When the niobium vanadium platinum silicide Nb3VPt4Si4 (space group Pm, no. 6) is calculated with DFT (r2SCAN), the mean atomic volume is 15.0 Å3/atom.
We ran PBEsol+SOC on YB6 (yttrium hexaboride) (space group Pm-3m, no. 221) and found that its mean density of states in a window of roughly ±0.4 eV centred on EF is 0.124 states/eV per atom.
We ran revM06 on LaAlS3 (space group Pm-3m) and found that its calculated electronic band gap is 1.99 eV.
We ran DFT-PBEsol on the Co-Pd compound CoPd (space group Pmma, no. 51) (pressurized to 20 GPa) and found that its νH is 0.354, its polycrystalline longitudinal elastic wave velocity vl is 6.146 km s⁻¹, its isotropic aggregate VS is 2.919 km s⁻¹ and its Debye temperature from elastic constants is 429.8 K.
We ran DFT (r2SCAN) on MnPtPdNi (space group P2/m) and found that its density ρ is 12.34 g/cm^3, its mean distance to the closest neighbouring atom is 2.658 Å, its length of lattice vector a is 4.529 Å, its length of lattice vector b is 2.785 Å, its cell length c is 4.685 Å and its conventional-cell β is 109.0 °.
When the Ti-Co-Ni compound Ti6CoNi (space group P-6m2, no. 187) is calculated with SCAN (remark: doubtful: it includes the strain energy of another functional's geometry), the formation energy from the elements is 0.03 eV/atom.
We ran DFT-PBEsol on CuHSe (space group Ama2) and found that its formation energy from the elements is -0.01 eV/atom.
We ran DFT (r2SCAN) on Hf3B2N (space group P-3m1, no. 164) (uniaxially strained by -2.4% along [0001]) and found that its mean density of states in a window of roughly ±0.2 eV centred on EF is 0.242 states/eV per atom, its energy relative to the unstrained structure is 6.926 meV/atom and its axial stress under uniaxial loading (tensile positive) is -6.972 GPa.
We ran PET-OMat-S (machine-learned potential) on the Zr-Ir-Rh-Mn compound Zr8Ir5RhMn2 (space group Cm, no. 8) and found that its mean atomic volume is 18.5 Å3/atom.
When the lanthanum lutetium copper oxide LaLuCu2O4 (space group P-3m1, no. 164) is calculated with SevenNet-l3i5 (machine-learned potential), the mean atomic volume is 16.5 Å3/atom.
We ran r2SCAN+D3(BJ) on C5FeO5 (space group C2/c) (at 6 GPa) and found that its change in cell volume is -20.84 %.
We ran MVS on B5N3PAs (space group Imm2) and found that its average electron effective mass is 0.32 m_0.
We ran hybrid DFT (HSE06) on CdAs2 (cadmium diarsenide) (space group I4122, no. 98) (biaxially strained by -1.6% in the (100) plane) and found that its cell length c is 4.627 Å, its density ρ is 5.766 g/cm^3, its mean distance to the closest neighbouring atom is 2.521 Å, its minimum first-shell coordination distance d_min of As is 2.428 Å, its maximum first-shell As–neighbour separation r_max is 2.720 Å and its strain along the (100) plane normal is 2.188 %. In the lab, unstrained CdAs2 (I4122) shows a density of 5.8 g/cm³ (directly measured). In the lab, unstrained CdAs2 (tetragonal, I4122) shows a = 7.954, c = 4.678 Å (300 K).
When the Pt-Cu compound Pt4Cu3 (space group R3, no. 146) is calculated with PET-MAD-S 1.6 (machine-learned potential), the compression modulus is 194 GPa.
We ran vdW-DF2 on In2CO (space group R-3m) (-0.8% biaxial strain in the (0001) plane) and found that its mean density of states in a window of roughly ±0.2 eV centred on EF is 0.150 states/eV per atom.
We ran DFT (r2SCAN) on SiO2 (silica) (space group I41/amd, no. 141) (anatase polymorph as input) and found that its ΔE relative to I41/amd is 177.2 meV/atom.